{"compound": "SnSbBS4", "space_group": "P21", "method": "GW (G0W0 from r²SCAN)", "calculated E_g^dir [eV]": 2.77, "renormalisation factor Z at the valence-band maximum": 0.77, "quasiparticle residue at the bottom of the conduction band": 0.78, "calculated electronic band gap E_g with SOC included [eV]": 2.59, "calculated direct band gap with SOC [eV]": 2.75}
{"compound": "RbBaZnF₆", "space_group": "Imma", "method": "r2SCAN", "calculated E_g^dir [eV]": 0.34}